a free-standing (110) film of 3 cation layers cut from non-polar orthorhombic (Pbcn) HfO2 (indexed on a 4.9 × 5.7 × 5.2 Å cell, bare) was studied in r2SCAN+rVV10 (remark: not checked against measurements), where its surface stress along the cell's 5.20 Å edge (positive if tensile) equals -3.20 N/m, its surface stress perpendicular to the cell's 5.20 Å edge (positive if tensile) equals -0.62 N/m and its magnitude of the shear surface stress along the cell's 5.20 Å edge equals 0.02 N/m.